r2SCAN meta-GGA gives tetragonal ZrRuGe (P4/nmm) a shear modulus G of 64 GPa and a Young's modulus of 166 GPa.